DFT results

When F on N's site next to a vacancy of Ga in wurtzite GaN [P63mc] (charge +2, spin 3/2, about Cs symmetry, nucleus: Ga with 4 N at 1.93 to 1.95 Å, 1.94 Å from the atom with the most spin, mean of 2 alike) is calculated with DD-PBE0 on HSE06 geometries (remark: a state with opposed spins is lower; the ground state is unsure), the ⁶⁹Ga quadrupole coupling constant is 12.4 MHz and the atomic spin population (Voronoi partitioning) is -0.004 electrons.